Calculated properties

Calculations on Ga2CS (R3m, #160) (+1% strain applied along the [0001] axis) with HSE06@PBE yield a calculated band gap E_g of 1.7 eV.
Calculations on wurtzite Si0.5Ge0.5 (P63mc, #186) with MS2 yield a calculated band gap E_g of 0.9 eV. Measurements on Si0.5Ge0.5 (alloy, amorphous) find an optical gap of 1.45 eV (film, hydrogenated a-Si,Ge:H, about 50 at.% Ge, glow discharge, Tauc plot).